According to HSE06 ΔSCF on r²SCAN geometries, an O atom (neighbours Zn at 1.87 Å (which has 4 O), Zn at 1.87 Å (3 O), In at 2.05 Å (5 O); 2.54 Å from the defect) at an O vacancy (charge +2; the missing O was bonded to 1 In, 1 Ga and 1 Zn; nearest metals In at 2.1 Å, Zn at 2.2 Å, Ga at 2.4 Å, Zn at 2.9 Å and Zn at 3.0 Å) in amorphous InGaZnO4 (remark: not checked against measurements; a learned potential made the glass; without the cell's charged background, about 0.2 eV higher per unit of positive charge) has an O 1s XPS binding energy shift vs. the mean over O atoms in the defect-free film of -0.32 eV.
At the PBEsol ΔSCF on r²SCAN geometries level, Te on O's site in alpha-quartz SiO2 (P3221) (charge 0, atom: O with 2 Si at 1.61 to 1.62 Å, 4.9 Å from the defect) (remark: such values missed their lab check) shows an O 1s core-level shift relative to the perfect crystal of -0.16 eV.
According to r²SCAN ΔSCF on r²SCAN+rVV10 geometries, an O atom (bonded to N, and to Al of the surface) of intact adsorbed N2O on bare α-Al2O3(0001) (coverage 0.73 per nm²) (remark: not checked against measurements; less sure, as electrons probably drifted into a level that the hole pulls down) has an O 1s binding energy shift relative to O bonded to N in gas-phase N₂O of -0.02 eV and a final-state contribution to the O 1s core-level shift relative to O bonded to N in gas-phase N₂O of -1.57 eV.
According to PBEsol ΔSCF on r²SCAN geometries, interstitial H next to interstitial N in monoclinic HfO2 (P21/c) (charge +2, atom: O with 1 N at 1.44 Å and 3 Hf at 2.21 to 2.39 Å, 1.4 Å from the defect) (remark: such values missed their lab check) has an O 1s core-level shift relative to the same site in the perfect crystal of 3.15 eV and an O 1s BE shift referenced to the mean over O sites in the pristine host of 2.92 eV.